Computed values

[ωB97X-D3(BJ)] gaseous N2H2⁺, doublet, cation of: diazene: Hirshfeld charge on each NH group = 0.50 e, Hirshfeld spin population on each NH group = 0.50
[HSE06 on r2SCAN geometries] amorphous InGaZnO4, O vacancy (charge +1; the missing O was bonded to 2 In and 1 Ga; nearest metals In at 1.9 Å, In at 2.0 Å, Ga at 2.6 Å, Ga at 2.7 Å and In at 3.5 Å) (remark: not checked against measurements; a learned potential made the glass): standard deviation of the whole ESR pattern from In, Ga and H hyperfine splittings = 346.4 mT, standard deviation of the whole ESR pattern from In, Ga and H hyperfine splittings (without the nucleus that adds most) = 174.8 mT, participation ratio of the spin (as a share of a cell of about 170 atoms) = 0.045
[HISS] self-trapped holes (a peroxide at charge +2) in amorphous In-Ga-Zn oxide (In:Ga:Zn = 3:1:1), on atoms within a few Å of an O site at the top of the valence band, originally bonded to Ga at 1.83 Å, Zn at 2.03 Å, In at 2.10 Å, Fermi level at the conduction band minimum, against the perfect film (remark: a learned potential made the glass; not checked against measurements, and a related check on crystals missed; one site in one model): formation energy (charge +2) = 3.94 eV
[B2GP-PLYP-D3(BJ)//ωB97X-D3(BJ)] the gas-phase ion-pair formation e⁻ + Mo(NtBu) → Mo⁻ + NtBu⁺ (rearranged) + e⁻ (remark: not checked against measurements; a ground state's spin is unsure; spin-contaminated): thermochemical threshold energy at 0 K = 9.17 eV
[HSE06-D3//r2SCAN+rVV10] Co(CO)₃(NO)/Si(100)-(2×1)-H (one H bonded to each dimer atom), coverage 0.85 per nm², intact (remark: not checked against measurements; at best metastable, as a reacted form is lower in r2SCAN+rVV10): adsorption energy (negative if bound) = -0.40 eV
[PBE0-D3(BJ)//ωB97X-D3(BJ)] F-loss channel forming CI⁻ in DEA to gaseous CFI (remark: not checked against measurements): thermochemical threshold energy at 0 K = 3.09 eV
[transition-state theory on r2SCAN+rVV10] amorphous HfO2 with 6.7 OH per nm², reaction [C2H5O]* + MoO2Cl2 → Cl* + [C2H5O]MoO2Cl at a full inhibitor layer of ethanol (bound by EtOH + OH* → C2H5O* + H2O; 5.9 per nm²), 1.19 nm² cell, gas at 10 Pa (remark: not checked against measurements; from a constrained structure, not a true saddle; in the adsorbed product the ligand only bridges to the surface; one patch of a glass that a learned potential made; the constraint may raise the top; with estimated vibrations): log10 of the net rate per site in s⁻¹, ignoring competing reactions (250 °C) = 1.6, log10 of the net rate per site in s⁻¹, ignoring competing reactions (400 °C) = 1.1, log10 of the net rate per site in s⁻¹, ignoring competing reactions (550 °C) = 0.8
[ωB97M-V/SMD//B3LYP-D4] the first transition state in the aqueous cleavage of the Ge-Si bond of Ge(GeH3)(SiH3)(OH)-SiH3 (a cluster model of SiGe) by OH⁻, 3 further explicit waters, etchant at 1 mol/L, associative path; at this point: Ge-O forms and H transfer: Ge-Si Wiberg bond order (bond to the leaving group) = 0.96, intrinsic atomic orbital charge on the central Ge = 0.37 e, intrinsic atomic orbital charge on the leaving Si = 0.43 e, Ge-O Wiberg bond order (forming bond) = 0.10